DFT results

Formula; Symmetry; Case; Method; Remark; Result
O-atom loss on electron ionization of gaseous WO2(NH2) (products: WO(NH2)⁺ + O + 2 e⁻); -; -; r²SCAN-D4//ωB97X-D3(BJ); "not checked against measurements; a ground state's spin is unsure"; thermochemical threshold energy at 0 K 15.29 eV
F-modified (100) Si (2×1 reconstruction, starting termination of 1 OH + 1 H per dimer, OH on one side of the row only, 3.4 F-for-OH substitutions per nm²); -; recoil ejection of F from the surface, kick along the outward normal to the F atom, which has 1 F-Si bond to the surface and is outermost, 1.18 nm² cell at 0 K, one trajectory after a recoil of 6.816 eV; r²SCAN molecular dynamics; -; "magnetic moment within the F's atomic spheres (at 6.76 fs) 0.00 μB; magnetic moment within the F's atomic spheres (at 14.86 fs) 0.00 μB; magnetic moment within the F's atomic spheres (at 23.86 fs) 0.00 μB; magnetic moment within the F's atomic spheres (at 35.86 fs) 0.46 μB; magnetic moment within the F's atomic spheres (at 50.86 fs) 0.54 μB; magnetic moment within the F's atomic spheres (at 67.36 fs) 0.56 μB"
C2H6 adsorbed on 4H-SiC(0001), with one H on each top Si atom; -; coverage 1.02 per nm², intact; rev-vdW-DF2//r²SCAN+rVV10; not checked against measurements; adsorption energy (negative if bound) -0.15 eV
e + AsH(OH) → OH + AsH+ + 2e (dissociative ionization, gas phase); -; -; ωB97M-V//ωB97X-D3(BJ); not checked against measurements; thermochemical threshold energy at 0 K 12.70 eV
breakdown of CHCO already adsorbed on iridium (111) into CH* and CO*; -; -; RPBE//rev-vdW-DF2; -; activation barrier from the adsorbed reactant 0.39 eV
cubic Rh; Fm-3m, cubic; Pb substituting for Rh at the unstable stacking fault for 1/6[11-2] slip on (111); RPBE on r²SCAN geometries; not checked against measurements; segregation energy (on the site nearest the fault plane, negative if bound) -0.235 eV
NO adlayer on the Si-terminated NiSi2(111) surface; -; 1.15 nm² cell; rev-vdW-DF2; "not checked against measurements; the surface itself rearranges; at best metastable in rev-vdW-DF2"; "mean adsorption energy per adsorbate (negative if bound) (7.8 per nm²) -2.07 eV; mean adsorption energy per adsorbate (negative if bound) (8.7 per nm²) -2.06 eV"
gas-phase reaction SiMe3(OMe) + NH3 → SiMe2(NH2)(OMe) + CH4; -; -; PBE0-D3(BJ); -; "reaction enthalpy at 298 K -62.9 kJ/mol; reaction entropy at 298 K and 1 bar -2 J/(mol K)"
bond-breaking attack by aqueous OH⁻, with N(CH3)4⁺ present, on the Si–O bond of the low-k SiOCH model cluster Si(OSiH3)2(CH3)–OSiH3; -; 3 further explicit waters, etchant at 1 mol/L, its parts already together, associative path; ωB97M-V/SMD//B3LYP-D4; "this method missed its lab check; the change with temperature is unreliable"; "Gibbs energy barrier at 80 °C (largest rise from the reactants or any minimum reached first) 65.8 kJ/mol; log10 of the Eyring rate per bond in s⁻¹ (80 °C, 1 mol/L of preassociated etchant) 3.1"
amorphous SiO2 with a methylated surface, used as a model of SiOCH, having 2.8 Si-CH3 and 1.4 OH per square nanometer; -; reaction O-H* + Ru(EtCp)(NC4H4) → O-Ru(EtCp)* + pyrrole (Ru(EtCp)(NC4H4) = (ethylcyclopentadienyl)(pyrrolyl)ruthenium), 1.45 nm² cell; r²SCAN+rVV10; "one patch of a glass that a learned potential made; the slab may have a lower form"; "H-N distance at the transition state (a bond that the reaction forms) 1.06 Å; Ru-O distance at the transition state (a bond that the reaction forms) 2.59 Å; O-H distance at the transition state (a bond that the reaction breaks) 1.63 Å; Ru-N distance at the transition state (a bond that the reaction breaks) 2.57 Å; Ru-C distance at the transition state (a bond that the reaction breaks, shortest of 4) 2.20 Å; Ru-C distance at the transition state (a bond that the reaction breaks, longest of 4) 2.40 Å"
amorphous In-Ga-Zn oxide (In:Ga:Zn = 2:3:1); -; "O atom (bonded to 1 In and 2 Ga; to 3 Ga without the defect; 3.26 Å from the defect) at interstitial H (charge -1; as a hydroxyl; nearest metals Zn at 2.5 Å, Ga at 2.5 Å, Ga at 2.6 Å, Ga at 2.8 Å and Ga at 3.2 Å)"; r²SCAN; "not checked against measurements; a learned potential made the glass; metals trap two of the electrons, and in HSE06 such forms are almost never as stable as charge +1; without the cell's charged background, about 0.2 eV higher per unit of positive charge; with the core hole its sign may differ"; "initial-state O 1s binding-energy shift (relative to its element's mean in the defect-free film) -0.41 eV; initial-state O 1s binding-energy shift (relative to the same atom without the defect) -0.62 eV"
amorphous phase of In-Ga-Zn-O with 1:3:6 cation stoichiometry; -; "Zn atom (bonded to 4 O; to 5 O without the defect; 2.43 Å from the defect) at interstitial H (charge -1; as a hydroxyl; nearest metals Zn at 2.4 Å, Zn at 2.5 Å, Zn at 2.6 Å, Ga at 2.6 Å and Zn at 3.0 Å)"; r²SCAN; "not checked against measurements; a learned potential made the glass; metals trap two of the electrons, and in HSE06 such forms are almost never as stable as charge +1; includes a lasting rearrangement of the glass; without the cell's charged background, about 0.2 eV higher per unit of positive charge; with the core hole its sign may differ"; "initial-state Zn 1s binding-energy shift (relative to its element's mean in the defect-free film) 0.28 eV; initial-state Zn 1s binding-energy shift (relative to the same atom without the defect) 0.01 eV"
Mo(CO)6 adsorbed on the hydroxylated monoclinic HfO2 (-111) surface (2.3 terminal OH/nm² and 2.3 bridging OH/nm²); -; coverage 0.76 per nm², intact; r²SCAN+rVV10; "not checked against measurements; a bond of the surface opens"; adsorption energy (negative if bound) -1.20 eV
reaction of H3PO4 with Si(OH)3(OAl(OH)2(H2O)) in aqueous solution to form P(O)(OH)2(OAl(OH)2(H2O)) and Si(OH)4; -; undissociated molecules at 1 mol/L in pure water, no explicit solvent; ωB97M-V/SMD//B3LYP-D4; checked against only a few measurements; "Gibbs energy of reaction at 25 °C -21.4 kJ/mol; electronic energy of reaction -22.0 kJ/mol"
amorphous ternary oxide containing indium and zinc in a mole ratio of 1 to 2; -; "In atom (bonded to 6 O; 3.62 Å from the defect) at an O vacancy holding one H (charge -1; as H on metal; the missing O was bonded to 1 In and 2 Zn; nearest metals Zn at 1.8 Å, Zn at 2.0 Å, In at 2.2 Å, In at 3.2 Å and Zn at 3.3 Å)"; r²SCAN; "not checked against measurements; a learned potential made the glass; it may ionize in a larger cell; metals trap two of the electrons, and in HSE06 such forms are almost never as stable as charge +1; without the cell's charged background, about 0.2 eV higher per unit of positive charge; with the core hole its sign may differ"; "initial-state In 1s binding-energy shift (relative to its element's mean in the defect-free film) 0.01 eV; initial-state In 1s binding-energy shift (relative to the same atom without the defect) 0.08 eV"
gaseous VF4; -; name: vanadium tetrafluoride; ωB97M-V//ωB97X-D3(BJ); not checked against measurements; anion vertical detachment energy 4.06 eV